compound & space group & method & result & experiment \\
\hline
chalcopyrite zinc germanium arsenide & - & r2SCAN & calculated smallest direct band-gap energy E$_g$,dir 0.60 eV & band gap 1.15 eV \\
Bi$_3$SrTe$_4$ & Pm$\bar{3}$m, #221 & r2SCAN+rVV10 & net magnetization 0.00 μB/atom & - \\